Computed values

PtCoNi2Si4 (Pm), on the lattice of PtPdNi2Si4 | GGA-PBEsol | ⟨d_NN⟩ 2.321 Å | average Co-site bond length (10 nearest neighbors) 2.515 Å
Ta5Nb (P2/m), +2.4% uniaxial strain along [001], other dimensions held | GGA-PBEsol | ⟨d_NN⟩ 2.835 Å | minimum first-shell coordination distance d_min of Ta 2.835 Å | longest Ta bond length in the first coordination shell 3.361 Å
RuTiSb (F-43m), constrained to the TiNiSb lattice | GGA-PBEsol | ⟨d_NN⟩ 2.543 Å | average Ru-site bond length (8 nearest neighbors) 2.543 Å
ZnSrSi2O6 (C2/c), constrained to the CaZnSi2O6 lattice | GGA-PBEsol | ⟨d_NN⟩ 1.741 Å | average Sr-site bond length (8 nearest neighbors) 2.547 Å